According to TM, CeSeF in P6_3/mmc, #194 has a net magnetization of 0.3 Bohr magnetons per atom. According to mBJ, β-CrPO4 in Cmcm, #63 (ferromagnetic) has a net magnetization of 0.5 Bohr magnetons per atom. According to DFT (PBEsol), U2RuGa8 intermetallic in P4/mmm, #123 (+2.4% [001] uniaxial strain, lateral dimensions fixed) (remark: not the ground state; doubtful) has a net magnetization of 0.3 Bohr magnetons per atom. At the r2SCAN meta-GGA level, AuCu3-type Al3Pu (biaxially strained by +1.5% in the (001) plane) shows a net magnetization of 0.0 Bohr magnetons per atom. According to LDA+U, Ba2MnB2O6 in C2/m (spins alternating (001) planes) has a net magnetization of 0.0 Bohr magnetons per atom. At the r2SCAN meta-GGA level, Co3Cu2 intermetallic in R-3m, #166 shows a net magnetization of 1.1 Bohr magnetons per atom. According to DFT (PBEsol), VZrSi2O7 in C2, #5 (collinear AFM, moments changing sign from one (110) plane to the next) has a net magnetization of 0.0 Bohr magnetons per atom. At the DFT (PBEsol) level, Co2Cu3Pt3 intermetallic in Pm, #6 (in the unit cell of Co2Cu3Ni3) shows a net magnetization of 0.4 Bohr magnetons per atom. According to DFT (PBEsol), CoW3 intermetallic in Fm-3m, #225 has a net magnetization of 0.3 Bohr magnetons per atom. According to HSE06 hybrid DFT, RhCoNi2Pt2 intermetallic in P1, #1 (in the unit cell of RhCoNi2Ag2) has a net magnetization of 1.0 Bohr magnetons per atom. At the DFT (PBEsol) level, the iron zinc silicide Fe2ZnSi in P4/mmm, #123 shows a net magnetization of 0.3 Bohr magnetons per atom. According to r2SCAN meta-GGA, the lanthanum cobalt germanide LaCoGe in P4/nmm, #129 (biaxially strained by -2.25% in the (001) plane) (remark: doubtful: it relaxed to a cell whose proportions differ from the given one's by over 8%) has a net magnetization of 0.3 Bohr magnetons per atom.